[SCAN+rVV10] In3AuRh2Y3 (space group P31m): average DOS within approximately ±0.4 eV of the Fermi level = 0.604 states/eV per atom
[SevenNet-l3i5 (machine-learned potential)] antiperovskite InSm3N, substitutional Sn impurity at the In site, substitution level 1/8: energy of substitution = -0.5 eV
[r2SCAN] (100)-oriented CrB-type manganese monoboride surface, slab thickness = 4.4 Å: magnetic moment = 1.4 μB per atom
[HSE06] (11-20)-oriented AlBNP surface (space group P3m1), slab thickness = 6.3 Å: calculated VBM–CBM gap = 2.8 eV
[r2SCAN] defect chalcopyrite mercury thiogallate, neutral S self-interstitial, 35-atom supercell: calculated widest DOS gap near the Fermi level EF = 1.328 eV, calculated HOMO-LUMO gap = 1.328 eV [expt.: undoped HgGa2S4 (I-4): band gap 2.84 eV (single crystal, photoelectric measurements)]
[OFR2] (10-10)-oriented SnRh3 surface (space group P63/mmc), slab thickness = 9.6 Å: E_vac − EF = 4.6 eV
[BLYP] AlCoF6 (space group R-3), substitutional Sn impurity at the Al site, substitution level 1/4: average DOS within approximately ±0.4 eV of the Fermi level = 0.455 states/eV per atom, spin polarisation in the vicinity of the Fermi level = -99.67 %, total magnetization of the cell = 15 μ_B, maximum spin magnetic moment on a single atom = 3.095 μ_B
[PBEsol] ilmenite CdSnO3 (space group R-3), Au substituting for Sn, 1 in 8: total magnetization of the cell = 0.926 μ_B, maximum spin magnetic moment on a single atom = 0.316 μ_B
[PBEsol] Ag4Br3I (space group I-42m), neutral I-site vacancy, 32-atom supercell (remark: doubtful): total magnetization of the cell = 0.212 μ_B, maximum spin magnetic moment on a single atom = 0.009 μ_B
[PBEsol] Mo5Ta (space group P-3m1): atomic volume = 16 Å^3/atom
[r2SCAN] Cr2Rh (space group Fd-3m): lattice parameter along the a axis = 6.627 angstrom
[r²SCAN+rVV10] W4STe7 (space group Cm), Cl substituting for Te (site 2 of 7), 1 in 14: energy of substitution = 0.2 eV